ScInN2 (P4/mmm), at 3 GPa / DFT (PBE) / electron effective mass m*: 0.10 m_0
CaSc2NbO6 (R32), at 6 GPa / DFT (PBE) / mean density of states in a window of roughly ±0.2 eV centred on EF: 0.447 states/eV per atom